Calculated properties

| Compound | Space group | System | Functional | Result | measured |
|---|---|---|---|---|---|
| C2Cl4N3P | Cmcm | -2% uniaxial strain along [001] | HSE06+D3 | mean atomic volume 20.2 Å^3/atom | - |
| NbO | Pm-3m | - | r2SCAN | unit-cell parameter a 4.217 angstrom; crystallographic density Dx 7.233 g/cm^3; average distance from each atom to its closest neighbor 2.109 angstrom; min. Nb–1NN distance 2.109 angstrom; d_max from Nb to its first coordination shell 2.109 angstrom | a = 4.21 Å (X-ray diffraction), density 7.3 g/cm³ (X-ray) |